Computed values

Compound	Symmetry	System	Method	Remark	Result
PO2	No. 14	-	r2SCAN+D3(BJ)	-	directionally averaged hole effective mass (harmonic mean) 1.788 m₀; shear modulus (VRH average) 30.11 GPa; Young's modulus (Voigt–Reuss–Hill average) 71.99 GPa
CdZn5STe3Se2	No. 6	-	DFT (r2SCAN)	-	directionally averaged hole effective mass (harmonic mean) 0.297 m₀
Pb3CdTe4	No. 166	-2.4% (0001) biaxial strain	DFT (r2SCAN)	-	directionally averaged hole effective mass (harmonic mean) 0.255 m₀; ΔE vs. the undeformed cell 8.156 meV atom⁻¹; average in-plane stress (σxx + σyy)/2 (tensile > 0) -1.677 GPa
fcc Ar	No. 225	-	rVV10	doubtful	directionally averaged hole effective mass (harmonic mean) 2.268 m₀
Lu2InGaC2O2	No. 156	-	HLE17	-	directionally averaged hole effective mass (harmonic mean) 0.640 m₀
KIBr2	No. 194	-	DFT (r2SCAN)	-	directionally averaged hole effective mass (harmonic mean) 1.994 m₀; elastic stiffness constant C11 8.64 GPa; elastic stiffness constant C12 6.15 GPa; elastic stiffness constant C13 9.53 GPa; elastic stiffness constant C33 24.58 GPa
LaTlInYSe4	P2/m	-	DFT (r2SCAN)	-	directionally averaged hole effective mass (harmonic mean) 0.295 m₀
ZrS2	P63mc	-	SCAN	-	directionally averaged hole effective mass (harmonic mean) 0.843 m₀
C6H8Cl2N2Pd	P2/c	+1% biaxial strain in the (010) plane	BEEF-vdW	-	directionally averaged hole effective mass (harmonic mean) 1.224 m₀
Be2ZnHg5S8	C2	-	DFT-PBEsol	-	directionally averaged hole effective mass (harmonic mean) 0.251 m₀
Pb2ZnWO6	No. 87	-	WC	doubtful	directionally averaged hole effective mass (harmonic mean) 0.599 m₀
Al2SSe2	No. 109	P = 4 GPa	GLLB-SC	-	directionally averaged hole effective mass (harmonic mean) 0.471 m₀